the clean NiAl(110) surface after uptake of 26.0 O atoms/nm² (simulation cell with a 0.92 nm² cross-section parallel to the surface) was studied in r2SCAN+rVV10 (remark: a rebuilt layer, which a real surface needn't reach; from a provisional projection), where its initial-state average ICOHP of the back bonds to Al left unbroken, for surface Ni that gains 1 added O neighbours equals -1.29 eV and its bond-averaged ICOHP for intact back bonds from surface Ni with 1 added O to neighboring Al, after modification equals -1.44 eV.
the reaction TaF3Cl2(g) + e⁻ → TaF3Cl⁺(g) + Cl⁻(g) + e⁻ was studied in PBE0-D3(BJ)//ωB97X-D3(BJ) (remark: not checked against measurements), where its thermochemical threshold at 0 K equals 8.10 eV.
Within r2SCAN with semicore states, an In atom (bonded to 6 O at 2.08 to 2.24 Å) in indium gallium oxide (amorphous, 3 In per 1 Ga) (pristine, quenched model 3) (remark: such values missed their lab check, which had only other elements; a learned potential made the glass) is found to have a ¹¹⁵In nuclear quadrupole coupling constant (C_Q) of -199 MHz.
Sb on Zr's site in HfZrO4 [Cmmm] was studied in r2SCAN with HSE06 band edges (remark: this method missed its lab check), where its most positive stable charge state equals 1 e and its lowest thermodynamically stable charge state equals -1 e.
Within CCSD(T)//ωB97X-D3(BJ), the gas-phase dissociative electron attachment e⁻ + CrO2HEt → Cr(O)HEt⁻ + O (remark: not checked against measurements; some of this molecule's thresholds have a large triples correction) is found to have a thermochemical threshold at 0 K of 4.21 eV.
Within PBE0-D3(BJ), the gas-phase reaction Rh(MeCp)(cod) + H2 → RhH(cod) + MeCpH (cod: 1,5-cyclooctadiene) (remark: not checked against measurements) is found to have a ΔrH(298 K) of 203.0 kJ/mol and a reaction entropy change at 298 K, 1 bar of 78 J/(mol K).
Within DFT-r2SCAN, ordered Sb-for-As substitution (1 per 4 As sites) in GaAs [F-43m] (electrically neutral P-43m cell of Ga4As3Sb, shear loading along [11-2] on (111), fully relaxed apart from the imposed shear) is found to have a strain normal to the shear plane at 21% shear strain of 0.2 %, a strain normal to the shear plane at 24.5% shear strain of 0.1 %, a strain normal to the shear plane at 28% shear strain of 0.0 %, a strain normal to the shear plane at 31.5% shear strain of -0.3 %, a strain normal to the shear plane at 35% shear strain of -0.7 % and a strain normal to the shear plane at 38.5% shear strain of -1.0 %.
Within DFT-r2SCAN, the metal atom (of those within 4 Å) whose 1s level changes most at interstitial H (charge +1) in In-Ga-Zn oxide (amorphous, 2:1:1 metal atomic ratio) (remark: such values missed their lab check; a learned potential made the glass) is found to have a magnitude of the ⁷¹Ga quadrupole coupling constant C_Q, averaged over 4 sites where the metal is Ga of 20.8 MHz, a lower end of the range of unsigned ⁷¹Ga quadrupole couplings C_Q at 4 such gallium sites of 15.9 MHz, a maximum magnitude of C_Q(⁷¹Ga) over 4 such Ga sites of 25.4 MHz and a std. dev. (1σ) of abs(C_Q) for ⁷¹Ga over 4 sites where the atom is Ga of 3.9 MHz.
Lanthanum-site bismuth (BiLa) in hexagonal La2O3 [P-3m1] (most stable geometry for each charge state) was studied in DFT-HSE06 (remark: not checked against measurements), where its defect relaxation volume for q = 0 equals 0.2 Å^3, its slope of the defect formation energy versus biaxial strain in the (001) plane (tensile positive) for charge state 0 equals 9 meV/% and its strain derivative of the defect formation energy under uniaxial tension along [100], charge state 0 equals 2 meV/%.
Within harmonic transition-state theory on rev-vdW-DF2, the bond-breaking step that turns adsorbed AlBrI into adsorbed AlBr plus iodine adatom on Al/Sc-terminated Al3Sc(111) (remark: this method missed its lab check on barriers) is found to have a log10 k_fwd (s⁻¹) at 200 °C of 12.1, a log10 k_fwd (s⁻¹) at 300 °C of 12.2, a log10 k_fwd (s⁻¹) at 400 °C of 12.2 and a log10 of the reverse rate constant in s⁻¹ at 300 °C, per site at unit coverages of 10.3.
Within DFT (LDA), a stack of WS2, MoS2 and WS2 (bottom to top) in AbA CaC AcA stacking (sites lettered from the bottom, anions in capitals, strained to a common lattice) (remark: not checked against measurements) is found to have a vacuum-aligned VBM (upper-side vacuum) of -5.401 eV and a CBM energy referenced to the top-surface vacuum level of -4.397 eV.
gaseous MoO2(NEtMe)⁺ (singlet, cation of: (ethylmethylamido)dioxomolybdenum) was studied in ωB97X-D3(BJ), where its smallest molybdenum–oxygen internuclear separation (central atom to ligand) equals 1.652 angstrom, its maximum Mo–O distance (central atom to ligand) equals 1.666 angstrom, its distance between the molybdenum and nitrogen atoms equals 1.862 angstrom, its minimum N-Mo-O angle equals 106 deg, its θ_max(N–Mo–O) equals 107 deg and its O–Mo–O angle equals 110 deg.
Within DD-RSH-CAM, boron-site sodium (NaB) in cubic BN (remark: this charge state isn't settled) is found to have a d_min(Na–N), q = -1 of 1.85 angstrom, a sodium displacement from the lattice site in the -1 charge state of 0.13 angstrom, a d_min(Na–N), q = -2 of 1.87 angstrom and a sodium displacement from the lattice site in the -2 charge state of 0.00 angstrom.
Interstitial N in Ir [Fm-3m] was studied in r2SCAN + defect scattering theory, where its residual resistivity increase per at.% of defects, dilute limit equals 3.87 μΩ cm per at.%.
Within ωB97M-V//ωB97X-D3(BJ), the gas-phase dissociative ionization e⁻ + THF → C4H7O⁺ (SMILES [CH]1CCCO1) + H + 2 e⁻ (parent molecule: tetrahydrofuran) is found to have a thermochemical threshold at 0 K of 10.04 eV.
Al on Cu's site in amorphous Cu50Zr50 (mean over sites) was studied in DFT-r2SCAN (remark: this method missed its lab check; a learned potential made the glass; some hops end in hardly any well; only 1 site gave a value; sites were chosen for an easy hop of the host's atom), where its Ea(vacancy hop) − Ea(Cu self-hop), from barrier difference minus vacancy binding equals -0.40 eV.